First-principles data

- monoclinic molybdenum(IV) oxide: rev-vdW-DF2 (remark: not checked against measurements) harmonic formation enthalpy at 298 K relative to solid Mo and gaseous O2 at 1 bar -2.079 eV per atom
- beta-triniobium octabromide: RPBE//rev-vdW-DF2 (remark: not checked against measurements; open d shells are described poorly without a U) harmonic formation enthalpy at 298 K relative to solid Nb and gaseous Br2 at 1 bar -0.864 eV per atom
- γ-brass Ir2Zn11: optB88-vdW//rev-vdW-DF2 (remark: not checked against measurements) enthalpy of formation at 298 K (harmonic approximation) -0.183 eV per atom
- tantalum(V) iodide in Pnma: RPBE//rev-vdW-DF2 (remark: not checked against measurements) harmonic formation enthalpy at 298 K relative to solid Ta and gaseous I2 at 1 bar -0.429 eV per atom
- rutile palladium(IV) oxide: r²SCAN+rVV10//rev-vdW-DF2 (remark: not checked against measurements; counts from a falsely ferromagnetic state of an element; has imaginary modes; open d shells are described poorly without a U) harmonic formation enthalpy at 298 K relative to solid Pd and gaseous O2 at 1 bar -0.443 eV per atom
- intermetallic Zr5Al4 in P63/mcm: optB88-vdW//rev-vdW-DF2 enthalpy of formation at 298 K (harmonic approximation) -0.424 eV per atom
- intermetallic Ni2Zn11 in I-43m: optB88-vdW//rev-vdW-DF2 (remark: not checked against measurements) enthalpy of formation at 298 K (harmonic approximation) -0.139 eV per atom
- cobalt monoboride in Pnma: RPBE//rev-vdW-DF2 (remark: not checked against measurements) enthalpy of formation at 298 K (harmonic approximation) -0.375 eV per atom
- B1 scandium(III) nitride: RPBE//rev-vdW-DF2 (remark: not checked against measurements) harmonic formation enthalpy at 298 K relative to solid Sc and gaseous N2 at 1 bar -1.716 eV per atom
- intermetallic VAl10 in Fd-3m: rev-vdW-DF2 enthalpy of formation at 298 K (harmonic approximation) -0.097 eV per atom
- intermetallic Hf2Zn in I4/mmm: r²SCAN+rVV10//rev-vdW-DF2 (remark: not checked against measurements) enthalpy of formation at 298 K (harmonic approximation) -0.206 eV per atom
- Ti7O13 (titanium oxide) in P-1: RPBE//rev-vdW-DF2 (remark: not checked against measurements; has imaginary modes; open d shells are described poorly without a U; a lower electronic state may exist) harmonic formation enthalpy at 298 K relative to solid Ti and gaseous O2 at 1 bar -2.797 eV per atom
- orthorhombic PtF6 in Pnma: optB88-vdW//rev-vdW-DF2 (remark: not checked against measurements; open d shells are described poorly without a U) harmonic formation enthalpy at 298 K relative to solid Pt and gaseous F2 at 1 bar -1.207 eV per atom
- Cu2P7 (copper phosphide) in C2/m: r²SCAN+rVV10//rev-vdW-DF2 (remark: not checked against measurements) enthalpy of formation at 298 K from solid Cu and black phosphorus (harmonic approximation) -0.151 eV per atom
- Co3B in Pnma: RPBE//rev-vdW-DF2 (remark: not checked against measurements) enthalpy of formation at 298 K (harmonic approximation) -0.175 eV per atom
- cementite-type Pd3Si: rev-vdW-DF2 (remark: counts from a falsely ferromagnetic state of an element) enthalpy of formation at 298 K (harmonic approximation) -0.586 eV per atom
- B27-titanium monoboride: rev-vdW-DF2 (remark: not checked against measurements) enthalpy of formation at 298 K (harmonic approximation) -0.864 eV per atom
- titanium(II) bromide in P-3m1: optB88-vdW//rev-vdW-DF2 (remark: not checked against measurements; has imaginary modes; open d shells are described poorly without a U) harmonic formation enthalpy at 298 K relative to solid Ti and gaseous Br2 at 1 bar -1.337 eV per atom
- β-tantalum heminitride: RPBE//rev-vdW-DF2 (remark: not checked against measurements) harmonic formation enthalpy at 298 K relative to solid Ta and gaseous N2 at 1 bar -0.783 eV per atom
- RuP3 in P-1: optB88-vdW//rev-vdW-DF2 (remark: not checked against measurements) enthalpy of formation at 298 K from solid Ru and black phosphorus (harmonic approximation) -0.512 eV per atom
- iridium monoboride in Cmcm: optB88-vdW//rev-vdW-DF2 (remark: not checked against measurements) enthalpy of formation at 298 K (harmonic approximation) -0.211 eV per atom
- pentanickel tetraphosphide in P63mc: optB88-vdW//rev-vdW-DF2 (remark: not checked against measurements) enthalpy of formation at 298 K from solid Ni and black phosphorus (harmonic approximation) -0.445 eV per atom
- intermetallic Nb6Zn7 in R-3m: RPBE//rev-vdW-DF2 (remark: not checked against measurements) enthalpy of formation at 298 K (harmonic approximation) -0.123 eV per atom
- ruthenium diboride in Pmmn: rev-vdW-DF2 (remark: not checked against measurements; has imaginary modes) enthalpy of formation at 298 K (harmonic approximation) -0.289 eV per atom
- rhombohedral vanadium trioxide: r²SCAN+rVV10//rev-vdW-DF2 (remark: not checked against measurements; open d shells are described poorly without a U; a lower electronic state may exist) harmonic formation enthalpy at 298 K relative to solid V and gaseous O2 at 1 bar -2.669 eV per atom
- NaCl-type hafnium(IV) carbide: RPBE//rev-vdW-DF2 (remark: not checked against measurements) enthalpy of formation at 298 K (harmonic approximation) -0.923 eV per atom
- aluminium hydride in R-3c: r²SCAN+rVV10//rev-vdW-DF2 (remark: not checked against measurements) harmonic formation enthalpy at 298 K relative to solid Al and gaseous H2 at 1 bar -0.054 eV per atom
- B6P in R-3m: RPBE//rev-vdW-DF2 (remark: not checked against measurements) formation enthalpy at 298 K including harmonic vibrational contributions, with α-boron and black phosphorus as reference states -0.292 eV per atom
- D8m pentamolybdenum trisilicide: RPBE//rev-vdW-DF2 enthalpy of formation at 298 K (harmonic approximation) -0.385 eV per atom
- intermetallic WAl4 in Cm: RPBE//rev-vdW-DF2 enthalpy of formation at 298 K (harmonic approximation) -0.140 eV per atom
- Sc3P (scandium phosphide) in Pnma: r²SCAN+rVV10//rev-vdW-DF2 (remark: not checked against measurements; counts from a magnetic state of an element, which rev-vdW-DF2 finds nonmagnetic) enthalpy of formation at 298 K from solid Sc and black phosphorus (harmonic approximation) -0.916 eV per atom
- zirconium(I) chloride in R-3m: RPBE//rev-vdW-DF2 (remark: not checked against measurements; its phonons are doubtful) harmonic formation enthalpy at 298 K relative to solid Zr and gaseous Cl2 at 1 bar -1.211 eV per atom